Calculated properties

formula; system; functional; remark; result
amorphous In-Ga-Zn oxide (In:Ga:Zn = 1:3:2); "O atom (bonded to 1 Ga and 2 Zn; 3.90 Å from the defect) at an O vacancy (charge +2; the missing O was bonded to 2 Ga and 1 Zn; nearest metals Ga at 1.9 Å, Zn at 2.6 Å, Ga at 2.6 Å, Ga at 3.3 Å and Zn at 3.4 Å)"; LAK on r2SCAN geometries; "such values missed their lab check; a learned potential made the glass"; ¹⁷O quadrupolar coupling constant C_Q -2.80 MHz
amorphous In-Ga oxide (In:Ga = 3:1); "O atom (bonded to 3 Ga; 3.08 Å from the defect) at an O vacancy holding one H (charge +1; as H on metal; the missing O was bonded to 3 In and 1 Ga; nearest metals In at 2.1 Å, In at 2.1 Å, Ga at 2.4 Å, In at 2.6 Å and In at 3.6 Å)"; DFT-r2SCAN; "such values missed their lab check; a learned potential made the glass"; "¹⁷O quadrupolar coupling constant C_Q 5.20 MHz; electric-field-gradient (EFG) asymmetry η 0.17"
amorphous In-Zn oxide (In:Zn = 2:1); "O atom (bonded to 3 In and 1 Zn; 3.22 Å from the defect) at an O vacancy holding one H (charge +1; as H on metal; the missing O was bonded to 4 In; nearest metals In at 1.9 Å, In at 2.1 Å, In at 2.4 Å, In at 2.6 Å and In at 3.3 Å)"; HSE06 on r2SCAN geometries; "such values missed their lab check; a learned potential made the glass"; ¹⁷O quadrupolar coupling constant C_Q 2.84 MHz
amorphous Ga-Zn oxide (Ga:Zn = 1:5); "O atom (bonded to 4 Zn; 3.78 Å from the defect) at interstitial H (charge +1; as a hydroxyl; nearest metals Zn at 2.3 Å, Zn at 2.4 Å, Zn at 2.4 Å, Ga at 2.6 Å and Zn at 3.1 Å)"; HSE06 on r2SCAN geometries; "such values missed their lab check; a learned potential made the glass; includes a lasting rearrangement of the glass"; ¹⁷O quadrupolar coupling constant C_Q -1.48 MHz
Ga2O3 in the amorphous phase; "O atom (bonded to 3 Ga; 3.83 Å from the defect) at interstitial H (charge -1; as H on metal; nearest metals Ga at 1.6 Å, Ga at 1.8 Å, Ga at 3.3 Å, Ga at 3.3 Å and Ga at 3.4 Å)"; LAK on r2SCAN geometries; "such values missed their lab check; a learned potential made the glass; usually not the lowest form at this charge"; ¹⁷O quadrupolar coupling constant C_Q 4.25 MHz
a-InGaZnO4 (cooling rate 3 K/ps); "O atom (bonded to 2 In, 1 Ga and 1 Zn; 3.57 Å from the defect) at interstitial H (charge +1; as a hydroxyl; nearest metals Ga at 2.4 Å, Zn at 2.5 Å, In at 2.6 Å, In at 3.1 Å and Zn at 3.1 Å)"; DFT-r2SCAN; "such values missed their lab check; a learned potential made the glass"; "¹⁷O quadrupolar coupling constant C_Q -3.00 MHz; electric-field-gradient (EFG) asymmetry η 0.45"
amorphous multicomponent oxide with In, Ga and Zn cations in a mole ratio of 2:1:3; "O atom (bonded to 3 In and 1 Zn; 3.31 Å from the defect) at an O vacancy (charge 0; the missing O was bonded to 3 In and 1 Zn; nearest metals In at 1.7 Å, Zn at 1.9 Å, In at 2.5 Å, In at 2.6 Å and In at 3.2 Å)"; DFT-r2SCAN; "such values missed their lab check; a learned potential made the glass; includes a lasting rearrangement of the glass"; "¹⁷O quadrupolar coupling constant C_Q 1.48 MHz; electric-field-gradient (EFG) asymmetry η 0.72"
amorphous multicomponent oxide with In, Ga and Zn cations in a mole ratio of 4:1:1; "O atom (bonded to 3 In and 1 Ga; 3.70 Å from the defect) at an O vacancy holding one H (charge -1; as H on metal; the missing O was bonded to 3 In and 1 Zn; nearest metals In at 1.9 Å, Zn at 2.2 Å, In at 2.3 Å, In at 2.5 Å and Ga at 3.2 Å)"; LAK on r2SCAN geometries; "such values missed their lab check; a learned potential made the glass; it may ionize in a larger cell; metals trap two of the electrons, and in HSE06 such forms are almost never as stable as charge +1"; ¹⁷O quadrupolar coupling constant C_Q 2.31 MHz